First-principles data

Within RPBE on rescaled r2SCAN geometries, interstitial S in TiC (space group Fm-3m) (most stable site, S taken from S2 gas) (remark: not checked against measurements; the lowest interstitial has a host atom off its site, which may take a high barrier to reach; in the undisturbed crystal it would dissolve less, bind to vacancies much more strongly and perhaps move faster) is found to have a solution energy (without zero-point energy) of 2.56 eV and a solution energy (with zero-point energy from r2SCAN) of 2.61 eV.
the antipolar Pbca phase of Hf0.5Zr0.5O2 with 3.12% of anion sites occupied by N and 1.56% of O sites left vacant for charge compensation (epitaxially strained to the (111) plane of the polar phase at -2% biaxial strain, in its own lowest-energy orientation, single Hf16Zr16O61N2 SQS) was studied in r2SCAN+rVV10, where its volume per cation site equals 32.79 Å³ and its mean in-plane stress (positive if tensile) equals -7.5 GPa.
orthorhombic antipolar HfO2 (space group No. 61, Pbca) containing yttrium on 9.38% and vanadium on 9.38% of its cation sites (relaxed lattice parameters and positions (zero stress), one Hf26Y3V3O64 SQS, no configurational averaging) was studied in LDA (remark: not checked against measurements), where its computed band gap (counting any defect levels) equals 1.64 eV.
Within PBEsol on rescaled r2SCAN geometries, a free-standing 1.89 nm thick (001) film of tetragonal Pt2Si (space group I4/mmm) (13-atomic-layer slab, Si termination on both surfaces, 300 K, current ∥ [110]) (remark: not checked against measurements) is found to have a ballistic conductance per width of 11.1 G₀/nm, a ballistic conductance per cross-sectional area of 0.458 ×10¹⁵ S/m², a ratio to the bulk's ballistic conductance per area of 0.847 and a ratio to the bulk's conductivity (at the same constant relaxation time) of 0.544.
O migration by the interstitial mechanism in HfB2 (space group P6/mmm) (in the fastest direction, along [001], under 1 bar of O2, as if the solution stayed dilute and no compound formed) was studied in PBEsol + harmonic transition-state theory on rescaled r2SCAN geometries and vibrations (remark: not checked against measurements), where its log10 of the permeability in atoms/(m s) (100 °C) equals -20.8, its log10 of the permeability in atoms/(m s) (400 °C) equals -3.5 and its log10 of the permeability in atoms/(m s) (800 °C) equals 4.6.
Mg on Hf's site next to Zr on Hf's site in monoclinic HfO2 (space group P21/c) (charge -1, spin 1/2, about C1 symmetry, nucleus: Mg with 6 O at 2.02 to 2.24 Å, part of the defect, 2.17 Å from the atom with the most spin) was studied in HSE06 (remark: this charge is never the stable one; the isotropic part lacks core polarization), where its principal ²⁵Mg hyperfine value (smallest in size) equals 1.46 MHz, its principal ²⁵Mg hyperfine value (middle in size) equals 2.20 MHz and its principal ²⁵Mg hyperfine value (largest in size) equals 2.22 MHz.
Within r2SCAN with semicore states, an O atom (bonded to 3 Ga at 1.83 to 1.92 Å) in amorphous In-Ga-O with In:Ga = 1:2 (quenched sample no. 5, free of defects) (remark: such values missed their lab check; a learned potential made the glass) is found to have a quadrupole coupling C_Q of ¹⁷O of 4.95 MHz.
Within PBE0-D3(BJ)/SMD//B3LYP-D4, Si–N bond cleavage in Si(NH2)F2-N(SiH3)2 (a silicon nitride cluster model) by OH⁻ with N(CH3)4⁺ in aqueous solution (associative mechanism, not the lowest pathway located, 3 additional explicit waters, preformed etchant complex at 1 mol/L) (remark: this method missed its lab check; ωB97M-V's Si-N barriers are far below those from measured etch rates) is found to have a Gibbs energy barrier at 25 °C (largest rise from the reactants or any minimum reached first) of 66.4 kJ/mol.
A Sb-on-Hf substitution (Sb_Hf) in ordered Hf0.5Zr0.5O2 (space group Pc) (net spin moment: 0 μB for charge +1, 1 μB for charge 0) was studied in HSE06 (remark: one charge is never the lowest (negative U); such energies were too low in their lab check), where its vertical emission energy if radiative (electron capture at charge +1) equals 0.50 eV and its vertical photoionization energy (electron release from charge 0) equals 3.50 eV.
Within HSE06, the complex formed by a Ga-on-Ti substitution and an Al-on-Ti substitution (Ga_Ti–Al_Ti) in rutile TiO2 (charge -1, spin 1/2, about C1 symmetry, nucleus: O with 3 Ti at 1.94 to 1.98 Å, 2.73 Å from the atom with the most spin, mean of 2 alike) (remark: this charge is never the stable one) is found to have a principal ¹⁷O hyperfine value (smallest in size) of 0.31 MHz, a principal ¹⁷O hyperfine value (middle in size) of 0.41 MHz, a principal ¹⁷O hyperfine value (largest in size) of -9.53 MHz and a core-polarization part of the isotropic ¹⁷O hyperfine coupling of 2.58 MHz.
Within r2SCAN-D4//ωB97X-D3(BJ), the product complex of the vapor-phase ligand redistribution TaHBr4 + AlH3 → TaH2Br3 + AlH2Br (singlet state) (remark: not checked against measurements) is found to have an enthalpy at 298 K relative to the separated reactants of -160.3 kJ/mol.
Within r2SCAN+rVV10, the etch step (*Ge)(*Si)GeF2 + HF(g) → (*Si)GeF3 + *GeH (HF breaking the Ge-Ge back bond; once the site has reacted with 1 HF) on Si0.5Ge0.5(100)-(2×1), with one H on each dimer atom (at the Ge that starts bonded to F at 1.75, F at 1.77, Si at 2.39 and Ge at 2.43 Å, whose 2.43 Å bond breaks, 1.22 nm² cell) (remark: its k-points omit Γ, so the gap may be too wide; one random arrangement of the alloy) is found to have a highest occupied level of the slab (before the step, relative to vacuum) of -5.43 eV and a lowest unoccupied level of the slab (before the step, relative to vacuum) of -3.69 eV.
An Ir-on-C substitution (Ir_C) in cubic TaC (space group Fm-3m) (chemical potentials bounded by the elemental phases or spontaneous vacancy formation, competing compounds not considered) was studied in r2SCAN (remark: not checked against measurements), where its solution energy (Ta-rich, Ir from bulk Ir) equals 4.30 eV and its solution energy (C-rich, Ir from bulk Ir) equals 4.93 eV.
A Cl atom (bonded to Ga of the surface; accepting an H bond from O) of reacted SiMe3Cl (split into C3H10OSi (with OH from the slab, with no bond to the surface) and Cl (on Ga)) on GaN(0001), with OH on three in four of the top Ga atoms and H2O on the rest (coverage 0.95 per nm²) was studied in HSE06 ΔSCF on r2SCAN+rVV10 geometries (remark: its lab check passed, but had no case like this; the slab has an unscreened polarization field; the surface is metastable, as it has a lower form; the slab's own field lowers the top's lines by roughly 0.2 eV against the substrate's; other products may be lower), where its core-level Cl 2p3/2 binding energy (from the vacuum level of the adsorbate-free surface, calibrated to one measured line) equals 203.55 eV.
gaseous Sn(PMe3)2Cl4 (derived from the crystal (space group P21/c, 2 formula units per primitive cell)) was studied in rev-vdW-DF2, where its lowest harmonic wavenumber equals 10 cm-1.
Al(CH3CH(CH2)CH3)(EtCp) adsorbed on Al-terminated NiAl(100) was studied in rev-vdW-DF2 (remark: an adsorbate's ring lies on the surface, and has nearly left its metal; some starts fell apart, so it may be short-lived), where its net Bader charge on the adsorbate equals -2.34 e, its work function change on adsorption (one adsorbate per 1.49 nm²) equals -0.01 eV and its highest harmonic wavenumber of the adsorbate equals 2999 cm-1.